Computed values

According to HSE06 ΔSCF on r2SCAN geometries, a pair made of the F interstitial and a substitutional Ge atom in diamond cubic Si (space group Fd-3m, cubic) (charge -1, atom: F with 1 Si at 1.88 Å, part of the defect) (remark: such values missed their lab check, which had only other elements; one k-point can split like atoms by about 0.3 eV) has a F 1s binding energy minus that of interstitial fluorine in charge state +1 of -4.67 eV.
According to r2SCAN+rVV10, the reaction O-H* + MoCl5 → O-MoCl4* + HCl at a full inhibitor layer of hexafluoroacetylacetone (enol) (bound by Hhfac + OH* → C5HO2F6* + H2O; 2.7 per nm²) on amorphous Al2O3 with 7.2 OH/nm² (1.11 nm² cell) (remark: not checked against measurements; one patch of a glass that a learned potential made; the slab has a lower form) has a transition-state level, with the zero of energy at the separated reactants of 1.61 eV, an activation barrier from the adsorbed state of 2.11 eV, a ΔETS = ETS(with inhibitor) − ETS(without inhibitor), best site on each surface of 2.93 eV, an E(adsorbed products) − E(separated reactants) of 1.16 eV and an E(separated products) − E(separated reactants) of 0.79 eV.
According to HSE06, P42/nmc Hf0.5Zr0.5O2 containing 12.5 cation% V and compensating cation vacancies on 3.12% of the cation sites (stress-free, one quasi-random Zr14Hf13V4O64 cell) (remark: not checked against measurements; the tetragonal cell is distorted, and is tetragonal only on average) has a min(apc, bpc, cpc) of 5.050 Å, an intermediate pseudocubic lattice constant of 5.059 Å and a length of the longest pseudocubic cell edge of 5.268 Å.
According to HSE06 (partly with r2SCAN force constants) + T-matrix and Boltzmann transport, interstitial Al in 4H-SiC (space group P63mc) (4H polytype, charge +3, no free-carrier scattering, 1e20 defects/cm³) (remark: the same calculation in r2SCAN missed its lab check on dopants that give free carriers; the defect's scattering is probably a little low) has an average phonon-defect relaxation rate 1/τ at 2 THz, force-constant change only of 0.051 ns⁻¹, an average phonon-defect relaxation rate 1/τ at 3 THz, force-constant change only of 0.28 ns⁻¹, an average phonon-defect relaxation rate 1/τ at 4 THz, force-constant change only of 1.0 ns⁻¹, an average phonon-defect relaxation rate 1/τ at 6 THz, force-constant change only of 7.8 ns⁻¹, an average phonon-defect relaxation rate 1/τ at 8 THz, force-constant change only of 87 ns⁻¹ and an average phonon-defect relaxation rate 1/τ at 12 THz, force-constant change only of 200 ns⁻¹.
According to CCSD(T)//ωB97X-D3(BJ), gaseous ZnMe(NEtMe) (name: (ethylmethylamido)(methyl)zinc) (remark: not checked against measurements; the ion is at best metastable) has an adiabatic electron affinity of -0.38 eV and a vertical detachment energy of the anion of 0.63 eV.
According to r2SCAN-D4//ωB97X-D3(BJ), gaseous MoSF (name: fluorosulfidomolybdenum) (remark: not checked against measurements) has a first vertical ionization energy of 8.78 eV, an IP_ad of 8.45 eV and a vertical first electron affinity of 1.19 eV.
At the r2SCAN + Boltzmann transport level, a (100)-oriented CsCl-type NiAl surface ending in a layer of Al and carrying one S adatom per simulation cell (131 Å² surface cell) (remark: this method missed its lab check on pure metals) shows a fraction of drift momentum lost in surface scattering, 1 - p (0 if specular) of 0.193, a (ρ_film − ρ0)·t/2 for a thick film with two identical surfaces of 2.20 μΩ cm nm, a per-defect diffuse scattering cross section of 22.4 Å² and a ρt (defective) − ρt (clean), scaled to an areal defect density of 1 nm⁻² of 2.55 μΩ cm nm.
According to r2SCAN on HSE06 geometries, a pair made of O-site N and O-site C in monoclinic HfO2 (space group P21/c, monoclinic) (charge +2, spin 1/2, on the O site with 3 Hf at a mean 2.08 Å and the O site with 3 Hf at a mean 2.08 Å, about C1 symmetry, nucleus: Hf with 6 O at 2.03 to 2.25 Å and 1 C at 2.38 Å, 2.38 Å from the atom with the most spin) has a site spin magnetisation (Voronoi-cell integration) of 0.047 electrons.
At the r²SCAN level, N on O's site in amorphous In-Ga-Zn oxide (In:Ga:Zn = 1:2:1) (at an O site originally bonded to Ga at 1.88 Å, Ga at 1.93 Å, Ga at 1.98 Å) (remark: a learned potential made the glass; not checked against measurements, and a related check on crystals missed; a single hole may be bound too weakly; one site in one model; includes a lasting rearrangement of the glass) shows a defect correlation energy U_eff of -0.39 eV.
According to DD-PBE0, oxygen vacancy (V_O) in low-density amorphous InGaZnO4 (ρ = 5.53 g/cm³) (168-atom sample no. 8) (remark: a learned potential made the glass; not checked against measurements) has a trap depth below EC of the (+2/0) level, with the energetically preferred site taken for each charge of 0.60 eV.
At the HSE06 on r2SCAN+rVV10 geometries level, wurtzite AlN alloyed with Sc at 41.7% of the cation sites ((0001) film at +2% biaxial strain, one quasi-random Al28Sc20N48 cell, uniform polarization reversal through the layered hexagonal structure) shows a calculated energy band gap (at the transition state) of 2.34 eV.
According to ωB97X-D3(BJ), gaseous n-Si4H10⁺ (doublet, cation of: tetrasilane) has a ZPE correction of 2.288 eV.
According to r2SCAN+rVV10, one Xe atom in low-density SiO2 glass (at one cell's bottleneck, in a ring of 8 Si and 8 O atoms, centred 2.7 Å from the nearest atom of the undisturbed glass, closest contact Xe to O 3.03 Å) (remark: the glass is a bond-switching model) has a length of the jump through the saddle point of 5.5 Å, a maximum net displacement of a glass atom in the jump over the barrier of 0.1 Å, an activation energy for that single hop out of the shallower well (coarser computational settings) of 0.75 eV and an Em of that single hop from its lower-energy site (coarser settings) of 0.80 eV.
At the scalar-relativistic r2SCAN level, the Pd + La system (two neutral atoms in free space) (lowest electronic state found, relative to the separate atoms) (remark: not checked against measurements) shows a pair potential V(r) at r = 0.8 Å of 686.3 eV, a pair potential V(r) at r = 0.9 Å of 426.0 eV and a pair potential V(r) at r = 1 Å of 260.7 eV.
At the RPBE//rev-vdW-DF2 level, adsorbed CH3C(C)O on Ni(111) (remark: the same calculation in rev-vdW-DF2 missed its lab check) shows a reaction energy to form it from the gases CH4, H2O and H2 of 4.38 eV.
At the LC-ωPBE-D3(BJ)/SMD//B3LYP-D4 with no outer waters level, the reaction of [Zn(H2O)6]²⁺ with C4H2O4²⁻ in water to give [Zn(C4H2O4)(H2O)5] and H2O (ligand, in any protonation state: maleate) (remark: the same calculation in ωB97M-V/SMD missed its lab check; the method's mean absolute error on like measurements is 8.8 log units) shows a log10 of the complex formation constant at 25 °C of 10.1.